* magnesium lead selenide MgPbSe2 [P3m1, trigonal]: vdW-DF2 formation energy per atom -0.97 eV atom⁻¹
* barium bismuth niobium oxide Ba2BiNbO6 [Amm2, orthorhombic]: GGA-PBEsol formation energy per atom -2.45 eV atom⁻¹
* alpha-Cs3Sb2Cl9 [P321]: PET-OMAD-S (machine-learned potential) formation energy per atom -1.47 eV atom⁻¹
* CSi2 [Imm2, orthorhombic]: GGA-PBE formation energy per atom 0.09 eV atom⁻¹